| Crystal | Symmetry | Case | Functional | Remark | Result | experiment |
|---|---|---|---|---|---|---|
| Ca2RuSi2 | C2/m | (010) surface, 8.5 Å film | hybrid DFT (HSE06) | - | calculated bandgap 0.00 eV | - |
| stannite Cu2HgSiTe4 | I-42m | Sn atom occupying a Cu lattice site (Sn_Cu), 1/8 substitution | DFT (r2SCAN) | - | ΔE_sub 1.84 eV | - |
| Cl6Rb2Ta | Fm-3m | - | DFT (r2SCAN) | - | formation energy from the elements -1.88 eV atom⁻¹ | Cl6Rb2Ta (phase not stated): formation enthalpy -1669 kJ/mol, or -1.922 eV/atom (single crystal, 298 K) |
| Mo4Nb4W3 | C2/m | (1 1 0) face, film thickness 4.4 Å | DFT (r2SCAN) | - | WF 4.22 eV | - |
| wolframite-type magnesium wolframate | P2/c | Rh atom occupying a W lattice site (Rh_W), 1/8 substitution | r²SCAN+rVV10 | doubtful: it includes the strain energy of another functional's geometry | ΔE_sub 8.34 eV | - |
| C2HfTa | P4/nmm | (1 0 0) face, film thickness 4.8 Å | HSE12s | - | density of states within about 0.2 eV of the Fermi energy 0.256 states/eV per atom | - |
| Al3As2In2P3 | Imm2 | Zn atom occupying an Al lattice site (Zn_Al) (site 2 of 3), 1/15 substitution | DFT (r2SCAN) | - | ΔE_sub 1.52 eV | - |
| U2SiGeO8 | I-4 | - | PBEsol+SOC | - | net spin moment 0.28 μB per atom | - |
| BaS2SeY2 | C2/m | - | DFT (r2SCAN) | - | density of states within about 0.4 eV of the Fermi energy 0.382 states/eV per atom; alloy formation enthalpy from the P-3m1 parent compounds BaY2S3 and BaY2Se3 3.890 meV per atom | - |
| CdLi2Sb | Fm-3m | (1 1 0) face, film thickness 7.1 Å | DFT (r2SCAN) | - | E_surf 0.47 J/m2 | - |
| tetradymite-type Bi2Se2Te | - | As atom occupying a Bi lattice site (As_Bi), 1/14 substitution | r²SCAN+rVV10 | - | lattice constant a 4.216 angstrom; c-axis lattice parameter 29.98 angstrom; average bond length at the dopant site (6 nearest neighbors) 2.909 angstrom; volume change per atom -0.892 % | - |
| AsAuEu | P6_3/mmc | (11-20) face, film thickness 4.4 Å | hybrid DFT (HSE06) | - | net spin moment 2.33 μB per atom | - |
| RbSbSr | P4/nmm | - | DFT (PBEsol) | doubtful | directionally averaged hole effective mass (harmonic mean) 0.884 m_e | - |
| NbNiO4 | C2/m | (0 0 1) face, film thickness 12.2 Å | hybrid DFT (HSE06) | doubtful: it includes the strain energy of another functional's geometry | E_surf -0.18 J/m2 | - |
| MoIr5 | C2/m | - | DFT (r2SCAN) | - | average volume per atom 14.4 A^3/atom | - |
| La8Zn | I4/mmm | (1 1 0) face, film thickness 15.1 Å | r²SCAN+SOC | doubtful: it includes the strain energy of another functional's geometry | E_surf 0.69 J/m2 | - |